orthorhombic VRhP [Pnma] by r²SCAN → number of 3d electrons per vanadium atom in filled states 3.9, V 3d-band center vs. VBM (occupied states) -1.88 eV, number of 4d electrons per rhodium atom in filled states 8.2, Rh 4d-band center vs. VBM (occupied states) -3.74 eV, number of 3p electrons per phosphorus atom in filled states 3.6, P 3p-band center vs. VBM (occupied states) -5.40 eV
tetragonal Sr<sub>2</sub>Cu<sub>3</sub>AgGa<sub>4</sub> [P-4m2] by r²SCAN → Bader volume averaged over Sr sites 18.5 Å^3, Bader volume averaged over Cu sites 18.5 Å^3, Bader volume averaged over Ag sites 22.2 Å^3, Bader volume averaged over Ga sites 19.9 Å^3